Simulation summary

RhNb (space group P4/mmm, no. 123) by PBEsol => elastic constant C13 182.9 GPa, elastic constant C33 402.5 GPa, elastic constant C44 119.3 GPa, Poisson's ratio (Hill average) 0.334, longitudinal speed of sound in a polycrystal 5.860 km/s, transverse speed of sound in a polycrystal 2.924 km/s
Al2Mg3O6 (space group R3m, no. 160) by HSE06 => elastic constant C13 99.23 GPa, elastic constant C33 298.2 GPa, elastic constant C44 58.36 GPa, Poisson's ratio (Hill average) 0.342, longitudinal speed of sound in a polycrystal 8.769 km/s, transverse speed of sound in a polycrystal 4.300 km/s
PdIr (space group I41/amd, no. 141), constrained to the IrNi lattice by HSE06 => elastic constant C13 458.3 GPa, elastic constant C33 827.5 GPa, elastic constant C44 255.0 GPa, Poisson's ratio (Hill average) 0.334, longitudinal speed of sound in a polycrystal 6.653 km/s, transverse speed of sound in a polycrystal 3.318 km/s
Tl2CdSiS4 (space group I-42m) by PBEsol => elastic constant C13 19.06 GPa, elastic constant C33 97.52 GPa, elastic constant C44 8.05 GPa, Poisson's ratio (Hill average) 0.341, longitudinal speed of sound in a polycrystal 2.931 km/s, transverse speed of sound in a polycrystal 1.439 km/s
AgPd2Mg (space group P4/mmm, no. 123) by optB88-vdW => elastic constant C13 107.5 GPa, elastic constant C33 127.5 GPa, elastic constant C44 71.16 GPa, Poisson's ratio (Hill average) 0.350, longitudinal speed of sound in a polycrystal 4.301 km/s, transverse speed of sound in a polycrystal 2.066 km/s
W2VS5Te (space group P3m1) by r2SCAN+D3(BJ) => elastic constant C13 12.62 GPa, elastic constant C33 49.12 GPa, elastic constant C44 14.44 GPa, largest spin moment on one atom 0.938 μB, Poisson's ratio (Hill average) 0.219
TaU2 (space group P6/mmm, no. 191) by PBEsol => elastic constant C13 65.68 GPa, elastic constant C33 375.4 GPa, elastic constant C44 126.7 GPa, Poisson's ratio (Hill average) 0.197, longitudinal speed of sound in a polycrystal 4.201 km/s, transverse speed of sound in a polycrystal 2.581 km/s
HfVS2Se2 (space group P-3m1) by r2SCAN+rVV10 => elastic constant C13 9.11 GPa, elastic constant C33 38.85 GPa, elastic constant C44 13.54 GPa, largest spin moment on one atom 1.361 μB, Poisson's ratio (Hill average) 0.301